crystal, space group, method, result, observed
rhombohedral Cu3WAsSe3, R3m, r2SCAN, calculated min. direct gap 1.43 eV, -
hexagonal AuGaO2, P63/mmc, r2SCANh, calculated min. direct gap 2.74 eV; calculated band gap with SOC 0.93 eV; volumetric mass density 10.39 g cm⁻³; energy relative to competing phases 0 meV atom⁻¹, -
monoclinic CsNaSiAs2, C2/m, HSE06, calculated min. direct gap 1.94 eV; calculated band gap with SOC 1.59 eV, -
monoclinic SbAsTe3, C2/m, HSE06, calculated min. direct gap 1.03 eV, -
triclinic Cs3RbTlAl3S8, P-1, HSE06, calculated min. direct gap 2.69 eV; calculated band gap with SOC 2.67 eV, -
rhombohedral Zn11Ga6Ti6O32, R-3m, HSE06, calculated min. direct gap 3.85 eV; volumetric mass density 5.44 g cm⁻³; energy relative to competing phases 41 meV atom⁻¹, -
gadolinium gallium garnet (Gd3Ga5O12), -, HSE06, calculated min. direct gap 5.17 eV; calculated band gap with SOC 5.14 eV, "band gap 5.7 eV (garnet, 298 K)"
β-SnB4O7, -, HSE06, calculated min. direct gap 5.44 eV, -
Cs6W2O9, Fm-3m, r2SCANh, calculated min. direct gap 2.83 eV; volumetric mass density 4.77 g cm⁻³; energy relative to competing phases 49 meV atom⁻¹, -
monoclinic (H3O)Cd(HCl)BrClF, C2/m, HSE06, calculated min. direct gap 4.06 eV; calculated band gap with SOC 4.05 eV, -
hafnon (HfSiO4), -, HSE06, calculated min. direct gap 7.61 eV; volumetric mass density 6.94 g cm⁻³; energy relative to competing phases -22 meV atom⁻¹, "density 7 g/cm³ (hafnon, zircon type)"
Li3BN2, P21/c, r2SCAN, calculated min. direct gap 4.15 eV, -
defect chalcopyrite CoGa2S4, -, HSE06, calculated min. direct gap 3.25 eV; calculated band gap with SOC 3.09 eV, -
orthorhombic Ca5Sn2As6, Pbam, HSE06, calculated min. direct gap 0.58 eV; calculated band gap with SOC 0.52 eV, -
MgMnSiO4, Pnma, r2SCAN+U, calculated min. direct gap 3.65 eV, -
triclinic GdCu18In9Ga8O36, P1, HSE06, calculated min. direct gap 1.96 eV, -